| Compound | Symmetry | System | Functional | Theoretical energy band gap [eV] |
|---|---|---|---|---|
| C18H10S2 | P2_1/c, #14 | - | DD-PBE0 | 3.77 |
| VPtPdCu | F-43m, #216 | - | r2SCAN+rVV10 | 0.00 |
| HfSe | Cmcm, #63 | - | HSE06 hybrid DFT | 0.00 |
| TiW2Mn | P4/nmm, #129 | +2.4% biaxial strain in the (001) plane | r2SCAN meta-GGA | 0.00 |
| CuMn2InTe4 | I-42m | - | HSE06 hybrid DFT | 1.87 |
| Nb4Mo3Ru | Pmmm, #47 | - | LDA (VWN) | 0.00 |
| MgNi2Te3 | P6_322, #182 | -0.8% biaxial strain in the (0001) plane | r2SCAN meta-GGA | 0.00 |
| Ga3AlSe2S2 | P3m1 | - | rev-vdW-DF2 | 1.27 |
| AgAuNiIn | P3m1, #156 | - | HISS+SOC | 0.00 |
| MoCo3SiGe3 | P1 | at 7.5 GPa | r2SCAN meta-GGA | 0.00 |
| Sc2RuNi | P4/mmm, #123 | - | revTPSS | 0.00 |
| NaBrF2 | R-3m | - | DFT (PBEsol) | 1.49 |